aqueous cleavage of the Si-N bond of SiCl(OH)2-NHSiH3 (a cluster model of nitride with leftover Cl) by F⁻, 3 further explicit waters, etchant at 1 mol/L, associative path; PBE0-D3(BJ)/SMD//B3LYP-D4 (remark: this method missed its lab check); G(reactant complex) − G(separated reactants) at 25 °C 6.4 kJ/mol; Gibbs free energy of the first transition state (Si-F bond formation) relative to the separated reactants at 25 °C 30.1 kJ/mol; ΔG of the adduct intermediate with respect to the separate reactants at 25 °C -7.5 kJ/mol; relative Gibbs energy of TS2 at 25 °C (Si-N cleavage and 2 H transfers, separated reactants set to zero) 70.8 kJ/mol; free energy of the product complex with respect to the isolated reactants at 25 °C -22.3 kJ/mol
Si-O bond-breaking reaction in wet etching of As-doped oxide (modeled as a Si(OH)3-OAs(OH)2 cluster) by aqueous HF2⁻, 3 further explicit waters, etchant at 1 mol/L, associative path; PBE0-D3(BJ)/SMD//B3LYP-D4 (remark: this method missed its lab check); G(reactant complex) − G(separated reactants) at 25 °C 7.6 kJ/mol; ΔG‡(TS1) vs. separated reactants (Si–F formation + H transfer, 25 °C) 50.4 kJ/mol; Gibbs free energy at 25 °C of adduct intermediate Int1 referenced to the infinitely separated reactants 31.8 kJ/mol; TS2 free energy referenced to the free reactants (H-transfer step, T = 25 °C) 37.2 kJ/mol; G_rel of intermediate 2 (adduct, 25 °C, reference: reactants at infinite separation) 35.7 kJ/mol; free energy at 25 °C of the third activated complex (cleavage of the Si-O bond) with the separated reactants taken as zero 36.6 kJ/mol